Calculated properties

Q: What does r²SCAN give for O8Sr6Zr (100) (#225)?
A: The γ_surf is 0.66 J/m².